First-principles data

| formula | space group | system | method | mean phonon Γ/ω at room temperature (r2SCAN+U BTE) [%] | wave-like tunneling fraction of the lattice thermal conductivity at room temperature from the Boltzmann transport equation with r2SCAN+U [%] |
|---|---|---|---|---|---|
| MnTiO4 | Cmmm | temperature: 300 | Boltzmann equation in r2SCAN+U | 1.74 | 1.55 |
| 2H delafossite CuCrO2 | - | temperature: 300, grain: 100 | Boltzmann equation in r2SCAN+U | 0.80 | 0.31 |
| InMo(BO3)2 | R-3 | temperature: 300 | Boltzmann equation in r2SCAN+U | 0.78 | 1.04 |
| Rb6MnInO6 | P2_1 | temperature: 300 | Boltzmann equation in r2SCAN+U | 5.94 | 42.14 |
| NiMnCr2O6 | R3 | temperature: 300 | Boltzmann equation in r2SCAN+U | 0.60 | 0.69 |
| CoCr(BO3)2 | R-3 | temperature: 300 | Boltzmann equation in r2SCAN+U | 0.61 | 0.64 |
| V3(BO3)2 | Pnnm | temperature: 300 | Boltzmann equation in r2SCAN+U | 0.77 | 1.54 |
| Cu2Pd3O5 | Cccm | temperature: 300 | Boltzmann equation in r2SCAN+U | 0.49 | 1.11 |